{"compound": "H/InN(0001), with the reaction site excluded from the H coverage", "system": "reaction NH3(g) + CH3* → NH2* + CH4(g) (exchange with a surface group; the molecule's H atom bonds to the surface group's C atom, and the rest of the molecule stays on the surface) at a surface In atom, θ_H = 0.75 ML, neighbouring In site occupied by H, cell area 1.30 nm²", "method": "ωB97M-V//r²SCAN+rVV10", "remark": "not checked against measurements", "E_ads of the unreacted molecule (negative = bound) [eV]": -1.68, "reaction energy from separated reactants to separated products [eV]": -0.81, "reaction energy from separated reactants to adsorbed products, before desorption [eV]": -1.21, "desorption energy of the volatile product [eV]": 0.40}
{"compound": "lanthanum disilicide", "space_group": "I41/amd", "system": "La-Si divacancy", "method": "r²SCAN", "remark": "this method missed its lab check on diffusion in compounds", "effective formation energy at 300 °C and exact stoichiometry [eV]": 1.51}
{"compound": "HCN adsorbed on the Co/Si termination of CoSi2(110)", "method": "optB88-vdW//rev-vdW-DF2", "remark": "the same calculation in rev-vdW-DF2 missed its lab check on binding energies", "harmonic-oscillator adsorption free energy at 10 Pa, 200 °C [eV]": -0.12, "harmonic-oscillator adsorption free energy at 10 Pa, 300 °C [eV]": 0.14, "harmonic-oscillator adsorption free energy at 10 Pa, 400 °C [eV]": 0.40}
{"compound": "InGaZnO4 (amorphous, low density, 4.75 g/cm³)", "system": "O atom (bonded to 1 In and 2 Ga at 1.86 to 2.12 Å), melt-quench model no. 1, without defects", "method": "r²SCAN", "remark": "such values missed their lab check; a learned potential made the glass", "C_Q (e²qQ/h) of ¹⁷O [MHz]": 5.03, "quadrupole asymmetry parameter η": 0.16}
{"compound": "the reaction H2O* + F* → HF* + OH* on Ir(111)", "method": "harmonic transition-state theory on RPBE//rev-vdW-DF2", "remark": "the saddle is only one stage's, and another may be higher; DFT didn't follow the whole path", "log10 of the forward rate coefficient in s⁻¹ per surface site at 200 °C, for unit coverages of the reactants": 11.3, "log10 of the forward rate coefficient in s⁻¹ per surface site at 300 °C, for unit coverages of the reactants": 11.7, "log10 of the forward rate coefficient in s⁻¹ per surface site at 400 °C, for unit coverages of the reactants": 11.9, "lg(k_rev/s⁻¹) at 300 °C, site-normalised, unit coverages": 12.7}
{"compound": "HF-aided breaking of the Si-Cl bond of SiCl(OH)2-Cl by H2O under aqueous conditions", "system": "3 additional explicit water molecules, 1 M etchant, associative mechanism", "method": "PBE0-D3(BJ)/SMD//B3LYP-D4", "remark": "this method missed its lab check", "activation free energy at 25 °C (largest rise from the reactants or any earlier minimum) [kJ mol⁻¹]": 50.5, "lg(k/s⁻¹) per bond from Eyring theory at 25 °C and c(etchant) = 1 mol/L": 3.9}
{"compound": "clean (010) face of orthorhombic NiSi (Pnma, shortest axis b)", "system": "C atom (in C8H13Pt; bonded to 3 H and Pt; C-Pt 2.07 Å) of reacted Pt(MeCp)Me3 (split into C8H13Pt (on Si) and CH3 (on Si)), at a coverage of 0.89/nm²", "method": "PBEsol ΔSCF on r²SCAN+rVV10 geometries", "remark": "not checked against measurements; the thin slab distorts; the surface is metastable, as it has a lower form; other products may be lower", "C 1s core-level shift with respect to C bound to 3 H and Pt in gaseous Pt(MeCp)Me3 after adding the adsorbate-free surface's work function [eV]": -0.66}
{"compound": "β-gallium sesquioxide", "system": "substitutional As impurity at the O site, charge -1, on the O site with 3 Ga at 1.84 to 1.94 Å, atom: Ga with 3 O at 1.85 to 1.87 Å and 1 As at 2.25 Å, 2.2 Å from the defect", "method": "HSE06 ΔSCF on r²SCAN geometries", "remark": "such values missed their lab check, which had only other elements", "gallium 2p core-electron binding energy minus its value at the same site in the defect-free lattice [eV]": -0.75, "Ga 2p XPS chemical shift vs. the mean of all gallium sites in the defect-free crystal [eV]": -0.70}